Computed values

LAK on r²SCAN geometries run on amorphous InGaZnO4 (cooled at 3 K/ps), Zn atom (bonded to 4 O; 3.35 Å from the defect) at an O vacancy (charge 0; the missing O was bonded to 2 In and 1 Zn; nearest metals In at 1.8 Å, In at 1.9 Å, Zn at 2.0 Å, Ga at 3.0 Å and Zn at 3.4 Å) (remark: such values missed their lab check; a learned potential made the glass) finished: nuclear quadrupole coupling constant C_Q of ⁶⁷Zn = 28.3 MHz